Within PBEsol on HSE06 geometries, an O vacancy with added N (charge +2; spin moment 1 μB; 0.6 Å into the amorphous InGaZn4O7 from the interface; nearest its centre are N at 0.0 Å, O at 1.3 Å and Ga at 1.9 Å) in a stack of all-amorphous Al₂O₃-on-InGaZn₄O₇ stack (remark: atoms' shifts narrowly missed their lab check; one small model of the interface; includes a wider rearrangement of the stack) is found to have an initial-state ΔBE(O 1s) due to the defect (single atom, lower ΔBE of 2 site types 3.4 Å from defect center) of 0.15 eV, a defect-induced O 1s core-level binding energy shift (initial-state approximation, single atom at 3.4 Å from the defect centre, higher-valued of 2 groups there) of 0.23 eV, a defect-induced Al 2p core-level binding-energy shift without final-state effects, for an individual atom 3.5 Å from the defect centre of 0.19 eV and a defect-induced O 1s core-level binding-energy shift without final-state effects, for an individual atom 3.5 Å from the defect centre of 0.21 eV.

Within PBEsol on HSE06 geometries, a Si dangling bond (backed by two Si and one O) (charge -1; 0.1 Å into the Si from the Si/SiO2 interface at the channel's lower face; nearest its centre are Si at 0.0 Å, O at 1.7 Å and Si at 2.4 Å) in a stack of ZrO₂ on SiO₂/Si(001) (remark: atoms' shifts narrowly missed their lab check; one small model of the interface) is found to have a defect-induced O 1s core-level binding-energy shift without final-state effects, for an individual atom 4.4 Å from the defect centre of -0.24 eV.

An O vacancy (charge 0; 2.1 Å into the amorphous Al2O3 from the interface at the C face (000-1) of 4H-SiC; nearest its centre are Al at 1.5 Å, Al at 1.7 Å and O at 2.0 Å) in a stack of Al2O3 on 4H-SiC(0001) was studied in PBEsol on HSE06 geometries (remark: atoms' shifts narrowly missed their lab check; one small model of the interface), where its defect-induced O 1s core-level binding-energy shift without final-state effects, for an individual atom 2.8 Å from the defect centre equals 0.58 eV, its defect-induced Al 2p core-level binding-energy shift without final-state effects, for an individual atom 2.8 Å from the defect centre equals -0.04 eV, its defect-induced O 1s core-level binding-energy shift without final-state effects, for an individual atom 2.9 Å from the defect centre equals -0.26 eV, its initial-state ΔBE(O 1s) due to the defect (single atom, lower ΔBE of 2 site types 3.0 Å from defect center) equals 0.09 eV, its defect-induced O 1s core-level binding energy shift (initial-state approximation, single atom at 3.0 Å from the defect centre, higher-valued of 2 groups there) equals 0.25 eV and its defect-induced O 1s core-level binding-energy shift without final-state effects, for an individual atom 3.1 Å from the defect centre equals -0.31 eV.

An O vacancy (charge +2; 2.7 Å into the amorphous HfO2 from the interface; nearest its centre are O at 1.0 Å, Hf at 2.2 Å and Hf at 2.3 Å) in a stack of HfO₂/Si(001) stack was studied in PBEsol on HSE06 geometries (remark: atoms' shifts narrowly missed their lab check; one small model of the interface; includes a wider rearrangement of the stack; atoms move off their sites), where its defect-induced O 1s core-level binding-energy shift without final-state effects, for an individual atom 1.0 Å from the defect centre equals 0.40 eV, its defect-induced Hf 4f core-level binding-energy shift without final-state effects, for an individual atom 2.2 Å from the defect centre equals 0.46 eV, its defect-induced Hf 4f core-level binding-energy shift without final-state effects, for an individual atom 2.3 Å from the defect centre equals -0.08 eV, its initial-state ΔBE(O 1s) due to the defect (single atom, lower ΔBE of 2 site types 2.5 Å from defect center) equals 0.54 eV, its defect-induced O 1s core-level binding energy shift (initial-state approximation, single atom at 2.5 Å from the defect centre, higher-valued of 2 groups there) equals 0.61 eV and its defect-induced O 1s core-level binding-energy shift without final-state effects, for an individual atom 2.8 Å from the defect centre equals 0.56 eV.

An O vacancy (charge +2; 1.1 Å into the amorphous HfO2 from the interface; nearest its centre are O at 1.1 Å, Hf at 1.9 Å and Hf at 2.5 Å) in a stack of amorphous HfO2 on monolayer WS2 was studied in PBEsol on HSE06+D3(BJ) geometries (remark: atoms' shifts narrowly missed their lab check; one small model of the interface; atoms move off their sites; the defect has rebonded away from its first site), where its defect-induced O 1s core-level binding-energy shift without final-state effects, for an individual atom 3.4 Å from the defect centre equals 0.31 eV, its defect-induced O 1s core-level binding-energy shift without final-state effects, for an individual atom 3.6 Å from the defect centre equals 0.74 eV, its defect-induced O 1s core-level binding-energy shift without final-state effects, for an individual atom 3.7 Å from the defect centre equals 0.33 eV, its defect-induced O 1s core-level binding-energy shift without final-state effects, for an individual atom 3.9 Å from the defect centre equals 0.68 eV and its defect-induced O 1s core-level binding-energy shift without final-state effects, for an individual atom 4.1 Å from the defect centre equals 0.18 eV.

Within PBEsol on r²SCAN geometries, Cl on O's site (1.9 Å into the amorphous HfO2 from the electrode's outer plane; nearest its centre are Cl at 0.0 Å, Al at 2.2 Å and Hf at 2.6 Å) in a stack of amorphous HfO₂ film with Ti₃AlC(001) top and bottom electrodes (remark: atoms' shifts narrowly missed their lab check; one small model of the interface; the stack's own moments are left out) is found to have a defect-induced chemical shift of the oxygen 1s binding energy (initial state, one atom, 3rd highest value among 3 environments at 3.2 Å from the defect centre) of 0.02 eV, a change in O 1s binding energy on introducing the defect (initial-state model, single-atom value, 2nd highest among 3 kinds of site 3.2 Å from the defect centre) of 0.18 eV, an initial-state contribution to the defect-induced O 1s binding-energy shift ΔE_B of an individual atom 3.2 Å from the defect center (algebraically largest of 3 distinct shifts at that distance) of 0.27 eV, a defect-induced Hf 4f core-level binding-energy shift without final-state effects, for an individual atom 3.2 Å from the defect centre of 0.12 eV, a defect-induced O 1s core-level binding-energy shift without final-state effects, for an individual atom 3.3 Å from the defect centre of 0.07 eV and a defect-induced Ti 2p core-level binding-energy shift without final-state effects, for an individual atom 3.3 Å from the defect centre of 0.10 eV.

An O vacancy (charge +1; spin moment 1 μB; 4.7 Å into the amorphous Si4O5N2 from the interface; nearest its centre are H at 0.8 Å, Si at 1.9 Å and N at 2.5 Å) in a stack of Si₄O₅N₂/Si(001) stack was studied in PBEsol on HSE06 geometries (remark: atoms' shifts narrowly missed their lab check; one small model of the interface; atoms move off their sites; a bond of the stack has broken), where its defect-induced O 1s core-level binding-energy shift without final-state effects, for an individual atom 3.1 Å from the defect centre equals -0.16 eV, its initial-state ΔBE(O 1s) due to the defect (single atom, lower ΔBE of 2 site types 3.2 Å from defect center) equals 0.20 eV, its defect-induced O 1s core-level binding energy shift (initial-state approximation, single atom at 3.2 Å from the defect centre, higher-valued of 2 groups there) equals 0.99 eV, its defect-induced Si 2p core-level binding-energy shift without final-state effects, for an individual atom 3.3 Å from the defect centre equals 0.20 eV, its defect-induced O 1s core-level binding-energy shift without final-state effects, for an individual atom 3.6 Å from the defect centre equals 0.13 eV and its initial-state ΔBE(Si 2p) due to the defect (single atom, lower ΔBE of 2 site types 3.7 Å from defect center) equals 0.13 eV.

Within PBEsol on HSE06+D3(BJ) geometries, an O vacancy (charge +2; 1.5 Å into the amorphous HfO2 from the interface; nearest its centre are O at 1.4 Å, O at 2.0 Å and Hf at 2.0 Å) in a stack of a-HfO₂ on monolayer WSe₂ (remark: atoms' shifts narrowly missed their lab check; one small model of the interface; includes a wider rearrangement of the stack) is found to have a defect-induced O 1s core-level binding-energy shift without final-state effects, for an individual atom 2.6 Å from the defect centre of 0.23 eV, a defect-induced O 1s core-level binding-energy shift without final-state effects, for an individual atom 3.1 Å from the defect centre of 0.42 eV, a defect-induced O 1s core-level binding-energy shift without final-state effects, for an individual atom 3.2 Å from the defect centre of 0.20 eV, a defect-induced O 1s core-level binding-energy shift without final-state effects, for an individual atom 3.4 Å from the defect centre of 0.51 eV, a defect-induced Se 3d core-level binding-energy shift without final-state effects, for an individual atom 3.6 Å from the defect centre of 0.14 eV and a defect-induced O 1s core-level binding-energy shift without final-state effects, for an individual atom 3.6 Å from the defect centre of 0.13 eV.

An O vacancy with added 2 H (charge +4; 2.4 Å into the amorphous Al2O3 from the interface; nearest its centre are H at 0.7 Å, O at 1.1 Å and Al at 2.0 Å) in a stack of all-amorphous Al₂O₃-on-SiO₂ stack was studied in PBEsol on HSE06 geometries (remark: atoms' shifts narrowly missed their lab check; one small model of the interface; includes a wider rearrangement of the stack; an unsure alignment; atoms move off their sites; the passivant doesn't stay bonded at the defect), where its defect-induced O 1s core-level binding-energy shift without final-state effects, for an individual atom 1.1 Å from the defect centre equals 3.12 eV, its defect-induced Al 2p core-level binding-energy shift without final-state effects, for an individual atom 2.0 Å from the defect centre equals 2.21 eV, its defect-induced O 1s core-level binding-energy shift without final-state effects, for an individual atom 2.2 Å from the defect centre equals 1.15 eV, its defect-induced O 1s core-level binding-energy shift without final-state effects, for an individual atom 2.8 Å from the defect centre equals 0.69 eV, its initial-state ΔBE(O 1s) due to the defect (single atom, lower ΔBE of 2 site types 2.9 Å from defect center) equals 1.33 eV and its defect-induced O 1s core-level binding energy shift (initial-state approximation, single atom at 2.9 Å from the defect centre, higher-valued of 2 groups there) equals 1.81 eV.

C on O's site (1.4 Å outside the electrode's outer plane; nearest its centre are C at 0.0 Å, Si at 1.8 Å and Mo at 2.1 Å) in a stack of amorphous SiO₂ film with Mo(110) top and bottom electrodes and 1.8 × 10¹⁴ cm⁻² of extra oxygen was studied in PBEsol on r²SCAN geometries (remark: atoms' shifts narrowly missed their lab check; one small model of the interface; the stack has a lower, rebuilt form), where its defect-induced O 1s core-level binding-energy shift without final-state effects, for an individual atom 3.1 Å from the defect centre equals -0.32 eV, its defect-induced Mo 3d core-level binding-energy shift without final-state effects, for an individual atom 3.3 Å from the defect centre equals 0.09 eV, its defect-induced Si 2p core-level binding-energy shift without final-state effects, for an individual atom 3.3 Å from the defect centre equals -0.14 eV, its defect-induced Mo 3d core-level binding-energy shift without final-state effects, for an individual atom 3.6 Å from the defect centre equals 0.02 eV, its defect-induced Si 2p core-level binding-energy shift without final-state effects, for an individual atom 3.6 Å from the defect centre equals -0.30 eV and its defect-induced O 1s core-level binding-energy shift without final-state effects, for an individual atom 3.7 Å from the defect centre equals -0.23 eV.

Within PBEsol on HSE06 geometries, an O vacancy with added N (charge +4; spin moment 1 μB; 0.3 Å into the amorphous HfO2 from the interface; nearest its centre are N at 0.0 Å, O at 1.3 Å and O at 1.4 Å) in a stack of all-amorphous HfO₂-on-InGa₃Zn₂O₈ stack (remark: atoms' shifts narrowly missed their lab check; one small model of the interface; includes a wider rearrangement of the stack; atoms move off their sites) is found to have an initial-state ΔBE(O 1s) due to the defect (single atom, lower ΔBE of 2 site types 3.5 Å from defect center) of 0.43 eV, a defect-induced initial-state O 1s binding-energy shift averaged over 2 atoms 3.5 Å from the defect center (higher-valued of 2 site types at that distance) of 0.79 eV and a defect-induced O 1s core-level binding-energy shift without final-state effects, for an individual atom 3.6 Å from the defect centre of 0.52 eV.

Within PBEsol on HSE06 geometries, interstitial H (charge +1; 0.7 Å into the amorphous Al2O3 from the interface at the Ga face (0001) of Al0.25Ga0.75N; nearest its centre are H at 0.0 Å, H at 0.8 Å and O at 2.2 Å) in a stack of Al₂O₃ on (0001)-oriented Al₀.₂₅Ga₀.₇₅N (remark: atoms' shifts narrowly missed their lab check; one small model of the interface; the glass has partly ordered; a bond of the stack has broken) is found to have a defect-induced O 1s core-level binding-energy shift without final-state effects, for an individual atom 2.2 Å from the defect centre of 0.37 eV, a defect-induced Ga 2p core-level binding-energy shift without final-state effects, for an individual atom 2.3 Å from the defect centre of 1.45 eV, a defect-induced N 1s core-level binding-energy shift without final-state effects, for an individual atom 2.6 Å from the defect centre of 0.73 eV, a defect-induced Al 2p core-level binding-energy shift without final-state effects, for an individual atom 2.6 Å from the defect centre of 0.41 eV, a defect-induced O 1s core-level binding-energy shift without final-state effects, for an individual atom 2.7 Å from the defect centre of 0.47 eV and a defect-induced O 1s core-level binding-energy shift without final-state effects, for an individual atom 2.9 Å from the defect centre of 0.27 eV.